Computed values

With r2SCAN, we obtain for Ce2NiAs2 in #194 a formation energy from the elements of -1.4 eV per atom. Calculations on Na7Sb6S13 in #148 with r2SCAN yield a formation energy from the elements of -0.8 eV per atom. Calculations on LaRh2Zn2 in #139 with PBE yield a formation energy from the elements of -0.5 eV per atom. With r²SCAN+rVV10, we obtain for TlSbSeS in #6 a formation energy from the elements of -0.4 eV per atom.